a cluster of 4 Mn atoms on a MoSe2 monolayer (lowest-energy structure found, unreacted with the surface) was studied in HSE06+D3(BJ)//r2SCAN+rVV10 (remark: the same calculation in r2SCAN+rVV10 missed its lab check; rests on an intact structure that is metastable against reacting with the surface), where its E_2 + E_2 − EN (adsorbed clusters, N the total number of atoms) equals 1.25 eV.